Calculated properties

N on O's site in amorphous In-Ga oxide (In:Ga = 1:1), at an O site originally bonded to Ga at 1.82 Å, Ga at 2.01 Å, In at 2.16 Å, In at 2.20 Å, Fermi level at the conduction band minimum, against ½N2 and ½O2 by HISS (remark: a learned potential made the glass; not checked against measurements, and a related check on crystals missed; one site in one model; includes a lasting rearrangement of the glass) => formation energy (charge -1) 4.03 eV